inverse Heusler Fe2CoSi [F-43m] by HISS (remark: doubtful: the run may have ended in a false, metastable or unconverged electronic or spin state; without LO-TO splitting) => highest zone-center phonon frequency 306 cm⁻¹
rhombohedral Al3GaP2Sb2 [No. 160] by SevenNet-0 (machine-learned potential) (remark: without LO-TO splitting) => highest zone-center phonon frequency 419 cm⁻¹
tetragonal Al2NiPt [No. 123], [001] axis strained uniaxially by -0.8% by r²SCAN (remark: without LO-TO splitting) => highest zone-center phonon frequency 343 cm⁻¹
cubic HgO2 [No. 205], under 15 GPa pressure by HSE06 (remark: without LO-TO splitting) => highest zone-center phonon frequency 980 cm⁻¹
MgLa2Y [P4mm] by HSE06 (remark: without LO-TO splitting) => highest zone-center phonon frequency 213 cm⁻¹
monoclinic AsGa3InSb3 [No. 8], under 3 GPa pressure by PET-MAD-S 1.6 (machine-learned potential) (remark: without LO-TO splitting) => highest zone-center phonon frequency 187 cm⁻¹
Ti3Zn2Si [P4/mmm] by PBEsol (remark: without LO-TO splitting) => highest zone-center phonon frequency 370 cm⁻¹
tetragonal Ga2PSb [No. 122] by r²SCAN (remark: without LO-TO splitting) => highest zone-center phonon frequency 355 cm⁻¹